Simulation summary

AlP3O9 (space group R32, no. 155)
functional: r2SCAN+rVV10
energy of formation: -2.57 eV/atom

Ni4LiO8 (space group Cm, no. 8)
functional: r2SCAN
volume: 9.1 Å³/atom

In2TiBr6 (space group P-31m)
functional: r2SCAN+rVV10
energy of formation: -1.05 eV/atom

Bi2Cd2Rb (space group I4/mmm, no. 139)
functional: r2SCAN
density: 7.14 g/cm³
energy above competing phases: 21 meV/atom
cohesive energy: 1.76 eV/atom
states at Fermi level: 0.43 per eV per atom

NaTbO2 (space group R-3m)
functional: HSE06
remark: 4f levels left out
computed least direct gap: 5.96 eV

LiUO3 (space group R3c)
functional: r2SCAN
volume: 12.8 Å³/atom

HgCuSeBr (space group Pmma, no. 51)
functional: HSE06+D3
energy of formation: -0.36 eV/atom

SrHfB2O6 (space group P-31c, no. 163)
functional: HSE06
computed least direct gap: 6.98 eV

YFe2N2 (space group P-3m1)
functional: r2SCAN
energy of formation: -0.62 eV/atom

ZrCuKSe3 (space group Cmcm, no. 63)
functional: r2SCAN+rVV10
energy to give off solid Se: 1.45 eV per atom
mass that the first step gives off as Se: 13.7 %

Os3Ni4W (space group P-6m2, no. 187)
functional: r2SCAN
density: 16.09 g/cm³
energy above competing phases: 148 meV/atom
cohesive energy: 6.26 eV/atom
states at Fermi level: 0.91 per eV per atom

Ir5V3 (space group Cmmm, no. 65)
functional: PBE
shear modulus: 160 GPa
Young's modulus: 405 GPa

CsPO3 (space group Pca21, no. 29)
functional: r2SCAN+rVV10
density: 3.67 g/cm³
energy above competing phases: 21 meV/atom
cohesive energy: 5.05 eV/atom

Mn2Rb2HF5 (space group Cm, no. 8)
functional: r2SCAN+U
computed band gap: 4.44 eV

AgOCN (space group P21/m, no. 11)
functional: optB86b-vdW
computed band gap: 3.09 eV

HfLi2S3 (space group Immm, no. 71)
functional: DD-RSH-CAM with spin-orbit coupling
computed band gap: 2.29 eV

EuCu2Sb2 (space group P4/nmm)
functional: r2SCAN
energy of formation: -0.51 eV/atom

Li2KP (space group Pmmn, no. 59)
functional: PBE
energy of formation: -0.57 eV/atom

Cu2Pt2Ir3Mn (space group P4/mmm, no. 123)
functional: r2SCAN
volume: 13.8 Å³/atom

AuNi4Y (space group F-43m, no. 216)
functional: r2SCAN
energy of formation: -0.34 eV/atom

CoF3 (space group I4/mcm)
functional: a study of an altermagnet's splitting in HSE06 (with r2SCAN+U's k-mesh correction)
mean altermagnetic splitting in HSE06: 0.071 eV

HfRu2Be3 (space group P6/mmm)
functional: PBE
net moment: 0.00 μB/atom

NbGdBa2O6 (space group I4/m, no. 87)
functional: HSE06
computed least direct gap: 4.57 eV

Ba3U4O13 (space group I4/mmm)
functional: r2SCAN
largest atomic moment: 0.84 μB
magnetisation: 0.00 T
lead of parallel spins over the best other order: -4 meV per magnetic atom